DFT results

Q: What does detailed balance with unit sticking on optB88-vdW//rev-vdW-DF2 give for SiH3CH2CHCH2 adsorbed on Ni-terminated δ-Ni2Si(100) (axes b < a < c) (remark: the same calculation in rev-vdW-DF2 missed its lab check on binding energies)?
A: The log10 of the thermal desorption rate constant k_des in s⁻¹ at 200 °C is -8.3, the log10 of the thermal desorption rate constant k_des in s⁻¹ at 300 °C is -3.5 and the log10 of the thermal desorption rate constant k_des in s⁻¹ at 400 °C is -0.2.

Q: What does r2SCAN+rVV10 give for MoOCl4 on bare θ-TaN(0001) with an Ta outermost layer (coverage 1.12 per nm², reacted: split into MoCl2 (on Ta), O (on Ta) and 2 × Cl (on Ta), 1 Mo-O and 2 Mo-Cl bonds opened) (remark: this method missed its lab check; the surface is metastable, as it has a lower form)?
A: The reaction energy for chemisorption from the gas, with reaction at the surface (negative = exothermic) is -11.37 eV.

Task: estimate the ωB97M-V//PBE0-D3(BJ) result for the gas-phase reaction Zr(iBu)(OMe)3 → ZrH(OMe)3 + Me2C=CH2 (remark: not checked against measurements).
Answer: heat of reaction at 298 K (ΔH, negative if exothermic) 98.1 kJ/mol, ΔG_rxn at 298 K and 1 bar 51 kJ/mol, ΔG_rxn at 500 K and 1 bar 16 kJ/mol and ΔG_rxn at 700 K and 1 bar -19 kJ/mol

Q: What does rev-vdW-DF2 give for the reaction AlH2(CH2CHCH2)* → AlH2* + CH2CHCH2* on Al/Co-terminated CoAl(110)?
A: The breaking Al-C bond distance at the TS is 2.71 angstrom, the magnitude of the imaginary vibrational wavenumber at the saddle point, slab kept rigid is 144 cm^-1, the transition-state net Bader charge of the adsorbate is -0.30 e and the zero-point energy correction to the forward activation energy is -0.02 eV.

Q: What does LAK on r2SCAN geometries give for a Zn atom (bonded to 4 O; 3.91 Å from the defect) at an O vacancy (charge 0; the missing O was bonded to 1 In and 3 Zn; nearest metals Zn at 1.5 Å, Zn at 1.7 Å, Zn at 1.8 Å, In at 2.3 Å and Zn at 3.3 Å) in amorphous InGaZnO_x (In/Ga/Zn molar ratio 1/1/4) (remark: such values missed their lab check; a learned potential made the glass)?
A: The nuclear quadrupole coupling constant C_Q of ⁶⁷Zn is 13.1 MHz.

Q: What does r2SCAN+rVV10 give for P21/c-phase HfO2 with an uncompensated oxygen-vacancy concentration of 1.56% of oxygen sites (Hf32O63 cell at its equilibrium lattice parameters) (remark: not checked against measurements)?
A: The pseudocubic lattice parameter, shortest axis is 5.087 angstrom, the intermediate axis length of the pseudocubic unit cell is 5.186 angstrom and the long-axis lattice parameter of the pseudocubic cell is 5.248 angstrom.

Q: What does RPBE//rev-vdW-DF2 give for SiH3SiH2 adsorbed on Ni/Si-terminated NiSi(111) precovered with 2.6 Si per nm² (1.16 nm² cell) (remark: the same calculation in rev-vdW-DF2 missed its lab check on clean surfaces)?
A: The energy of formation from SiH4(g) and H2(g) is -0.17 eV and the ΔΔE_ads vs. clean surface (positive = weaker binding) is 0.21 eV.

Task: estimate the PBEsol on rescaled r2SCAN geometries result for an isolated 1.14 nm thick (110) slab of Cu in Fm-3m (9-layer slab).
Answer: DOS at EF 0.279 states/(eV atom)

Q: What does HSE06 give for interstitial O in amorphous In-Ga-Zn oxide (In:Ga:Zn = 4:1:1) (at a site where it rests at charge 0 as a peroxide ion, with O bonded to Zn at 2.08 Å, In at 2.16 Å, and O bonded to In at 2.18 Å, In at 2.31 Å, Zn at 2.36 Å) (remark: a learned potential made the glass; not checked against measurements, and a related check on crystals missed; one site in one model)?
A: The transition level ε(0/-2) measured from the VBM is 1.73 eV.

Q: What does PBE0-D3(BJ)//ωB97X-D3(BJ) give for the CF2CF2CFO⁺ (rearranged) + F + 2e⁻ channel in the electron ionization of gas-phase C2F5COF (parent molecule: pentafluoropropionyl fluoride)?
A: The 0 K thermochemical threshold energy is 13.93 eV.

Q: What does ωB97M-V/SMD//B3LYP-D4 with 12 explicit outer waters and a learned potential's vibrations give for the aqueous conversion of [Ni(C3H6NO3)(H2O)4]⁺ (octahedral, triplet, ligand bound by 1 amine N and 1 carboxyl O, protonated at alcohol O) to [Ni(C3H6NO3)(H2O)3]⁺ (octahedral, triplet, ligand bound by 1 alcohol OH, 1 amine N and 1 carboxyl O, protonated at coordinated alcohol O) (balanced by liquid water; ligand, in any protonation state: L-serinate) (remark: not checked against measurements; unsure by about 10 kJ/mol)?
A: The standard Gibbs free energy change at 25 °C is 13.0 kJ/mol.

Task: estimate the ωB97M-V//ωB97X-D3(BJ) result for the dissociation of gaseous Cu(CO)2 into Cu(CO) and CO (remark: not checked against measurements).
Answer: ΔE_diss(0 K) 1.00 eV

Q: What does transition-state theory on rev-vdW-DF2//r2SCAN+rVV10 give for tetrakis(dimethylamido)zirconium adsorbed on hydroxylated monoclinic ZrO2 (-111) surface with a bridging OH density of 4.5 nm⁻² (A = 1.33 nm² per cell) (remark: not checked against measurements; includes a rearrangement of the surface)?
A: The Arrhenius activation energy of molecular desorption at 250 °C is 2.29 eV, the log10 of the molecular desorption rate constant in s⁻¹ at 150 °C is -1.7, the log10 of the molecular desorption rate constant in s⁻¹ at 250 °C is 3.5, the log10 of the molecular desorption rate constant in s⁻¹ at 350 °C is 7.0 and the log10 of the molecular desorption rate constant in s⁻¹ at 450 °C is 9.5.

Task: estimate the r2SCAN+rVV10 result for polar orthorhombic (Pca21) HfO2 with Yb on 6.25% of the cation sites and compensating vacancies on 1.56% of the O sites (zero stress, single Hf30Yb2O63 SQS, homogeneous polarization switching via Pbcm, O ions crossing the cation planes) (remark: not checked against measurements).
Answer: ferroelectric switching energy barrier 167.1 meV per formula unit, ΔE between final and initial polarization states, E_final − E_initial, with dopants kept on their original sites 2.6 meV per formula unit and Psp (half the switching charge along c) 67.2 μC/cm²

Q: What does LDA + Kubo-Greenwood on PBEsol geometries give for Si randomly substituted for Ti in TiC (titanium carbide) in Fm-3m (c = 5.8/100 per lattice site, or 12% relative to Ti sites only, static ions, directional average) (remark: not checked against measurements; the extrapolation to zero broadening is over 20% unsure; may be somewhat high, as the method gives the perfect crystal a resistivity too; functionals differ widely on it)?
A: The residual (zero-temperature) resistivity is 33.8 micro-ohm cm and the ρ_res/c (c = defect concentration) is 5.9 μΩ cm per % of sites.

Task: estimate the transition-state theory on r2SCAN+rVV10 (no better than guessing on published processes) result for the initial uptake of tris(dimethylamino)silane after the inhibitor (dimethylamino)trimethylsilane (100 Pa; a layer with a one-molecule gap in each cell wherever it stays) on bare Cu(111) versus amorphous SiO2 with 4.1 OH per nm² (precursor at 10 Pa) (remark: this method missed its lab check on sticking probabilities; first steps on ideal surfaces, not a film's selectivity; one patch of a glass that a learned potential made; the slab has a lower form; this approach missed its lab check on selectivity; uptake on Cu(111) may be too high; uptake on SiO2 is rough).
Answer: log10 of the relative uptake rate on Cu(111) versus SiO2 at 150 °C 11.1 and log10 of the relative uptake rate on Cu(111) versus SiO2 at 250 °C 10.4

Task: estimate the TASK result for O_i near the a-HfO2/a-In3GaZn2O8 interface (0.9 Å into the amorphous HfO2 from interface 1, bonded to 2 Hf + 1 O at charge +1, bonded to 1 Hf + 1 In + 1 Zn at charge -2) (remark: one site in one model; the same calculation in HSE06 missed its lab check).
Answer: U_eff (q = 0) 0.44 eV and U_eff (q = -1) -0.33 eV

Task: estimate the r2SCAN+rVV10//rev-vdW-DF2 result for the (110) surface plane of TiSi2 (titanium silicide) in Fddd (outer planes as cut: Ti2/Si2/Si2/Ti2 at depths of 0.0/0.7/1.4/2.1 Å, axes: 4.8 × 8.3 × 8.5 Å) (remark: not checked against measurements).
Answer: surface energy per unit area (at mid-range chemical potentials) 2.88 J/m²

Task: estimate the LDA on r2SCAN+rVV10 geometries result for a freestanding (111)-oriented Hf0.5Zr0.5O2 thin film 5 cation layers thick, cut from the ferroelectric orthorhombic Pca2_1 phase (peroxide-forming O adatoms at a coverage of 1 per 45 Å² on each side, polar axis along [001], Hf and Zr on alternating planes) (remark: not checked against measurements; includes the effect of the field from its faces' net charge).
Answer: slab energy in excess of the bulk crystal and free O2 at 0 K, divided by the total area of both surfaces 1.509 J/m², relative energy (references: bulk monoclinic P21/c and free O2, 0 K) 470.9 meV per cation and ΔE_rxn for bare film + O2 → surface peroxide, per O added (negative if exothermic) -0.229 eV

Task: estimate the r2SCAN with semicore states result for an O atom (bonded to 1 In and 2 Ga at 1.83 to 2.16 Å) in amorphous InGaZnO_x (In/Ga/Zn molar ratio 2/3/1) (defect-free, melt-quenched sample 1) (remark: such values missed their lab check; a learned potential made the glass; the sign means little, as η is near 1).
Answer: ¹⁷O QCC (C_Q) 3.72 MHz

Q: What does r2SCAN ΔSCF on r2SCAN+rVV10 geometries give for a Si atom (in C4H12NSi; bonded to 2 H and N, and to O of the surface) of the adsorbed product of the step O-H* + SiH2(NEt2)2 → O-SiH2(NEt2)* + HNEt2 on a-SiO2 (4.1 OH/nm²) (surface coverage 0.69 nm⁻²) (remark: not checked against measurements; one small patch, and a learned potential made the glass; the surface is metastable, as it has a lower form; the product may have lower forms)?
A: The core-level Si 2p3/2 binding-energy shift (relative to Si bonded to 2 H and 2 N in gaseous SiH2(NEt2)2) is 1.32 eV, the initial-state part of the Si 2p3/2 shift (relative to Si bonded to 2 H and 2 N in gaseous SiH2(NEt2)2) is 1.66 eV and the final-state (screening) part of the Si 2p3/2 shift (relative to Si bonded to 2 H and 2 N in gaseous SiH2(NEt2)2) is -0.34 eV.

Q: What does ωB97M-V//r2SCAN+rVV10 give for W(CO)6 adsorbed on the clean m-HfO2(-111) surface (associative (non-dissociative) adsorption at 0.76 nm⁻²) (remark: not checked against measurements)?
A: The adsorbate binding energy Eb (more negative = stronger binding) is -1.40 eV.

Q: What does PBE0-D3(BJ)//ωB97X-D3(BJ) give for the gas-phase reaction HF + Si(NH2)3 → H + SiF(NH2)3 (second reactant: a molecular model of a K centre, which is a threefold Si with an unpaired electron; surface modeled: silicon nitride) (remark: not checked against measurements)?
A: The heat of reaction ΔH at 298 K is -111.9 kJ/mol.

Q: What does B2GP-PLYP-D3(BJ)//ωB97X-D3(BJ) give for the gas-phase dissociative ionization e⁻ + Ta(SiMe3)Cl4 → TaCl4⁺ + SiMe3 + 2 e⁻ (remark: not checked against measurements)?
A: The 0 K thermochemical threshold energy is 9.32 eV.

Q: What does r2SCAN+rVV10 give for interfacial Mn in a coherent heterostructure of Cu(111) and two h-BN layers (area per solute 0.66 nm², supercell with 1:1 surface cells, rotation angle 0°, in-plane strains in BN of 0.7% and 0.7%) (remark: the same calculation in r2SCAN missed its lab check; an idealized interface, with no sites tried inside the BN; includes a transfer of charge that parted faces wouldn't have)?
A: The Rice-Wang change in work of separation per solute atom, solute on the BN fracture surface (negative if embrittling) is 3.32 eV and the change in work of separation per unit area, solute on the BN fracture surface is 0.81 J/m².

Task: estimate the B2GP-PLYP-D3(BJ)//ωB97X-D3(BJ) result for the gas-phase dissociative ionization e⁻ + GeMe3(iPr) → GeMe2(iPr)⁺ + CH3 + 2 e⁻ (remark: not checked against measurements).
Answer: 0 K thermochemical threshold energy 9.54 eV

Task: estimate the ωB97M(2)//PBE0-D3(BJ) result for the gas-phase reaction Ta(OMe)5 + HF → TaF(OMe)4 + MeOH (remark: not checked against measurements; the reactants first form a complex; a lower saddle may have been missed; the barrier from the reactants' complex may be much higher).
Answer: one-step activation enthalpy at 298 K relative to the separated reactants -35.3 kJ/mol

Q: What does r2SCAN-D4//ωB97X-D3(BJ) give for the gas-phase dissociative electron attachment e⁻ + Hf(GeH3)Cl3 → Hf(GeH3)Cl2⁻ + Cl (remark: not checked against measurements; a ground state's spin is unsure)?
A: The 0 K thermochemical threshold energy is 4.02 eV.

Q: What does r2SCAN+rVV10 give for Ru_5 on clean IrO2(110) (most stable configuration found, no reaction with the surface) (remark: this method missed its lab check; may include a change of the surface itself; the thin slab distorts)?
A: The average adatom–adatom binding energy per atom of the cluster, isolated-adatom reference (positive = attractive) is 1.10 eV, the energy cost of splitting off one atom as an isolated adatom is 1.04 eV, the E/atom above the bulk metal is 1.27 eV, the cohesive energy per atom of the adsorbed cluster, including its bonding to the surface, vs. free atoms (positive = bound) is 5.40 eV and the splitting energy into 3-atom + 2-atom adsorbed clusters is 1.60 eV.

Task: estimate the LAK on r2SCAN geometries result for an O vacancy (charge +1; the missing O was bonded to 3 Ga; nearest metals Ga at 2.0 Å, Ga at 2.0 Å, Ga at 2.4 Å, In at 3.4 Å and Ga at 3.7 Å) in a-InGaO (In:Ga = 1:1) (remark: not checked against measurements; a learned potential made the glass; it may ionize in a larger cell; this form is never the stable one in HSE06).
Answer: rms EPR linewidth ΔB_rms (whole pattern, In, Ga and H hyperfine structure) 148.5 mT, standard deviation of the full EPR spectrum due to In, Ga and H hyperfine splittings excluding the largest-contributing nucleus 32.1 mT and spin participation ratio (as a fraction of a cell of about 180 atoms) 0.023

Task: estimate the r²SCAN result for an excess Ir atom in non-crystalline W4N (optimized from starting points in the largest free-volume pockets, avg. over sites) (remark: this method missed its lab check; a learned potential made the glass; single hops understate the barrier to diffusion).
Answer: migration barrier of the lowest-energy single hop, relative to its starting site 1.97 eV and solution energy at the saddle point of the lowest-barrier hop, relative to bulk Ir 2.03 eV

Task: estimate the optB88-vdW//rev-vdW-DF2 result for the reaction cod* + O* → cyclo[CCH2CH2CHCHCH2CH2CH]* + OH* on Rh(211) (cod: 1,5-cyclooctadiene) (remark: the same calculation in rev-vdW-DF2 missed its lab check).
Answer: Ea relative to separately adsorbed reactants 1.20 eV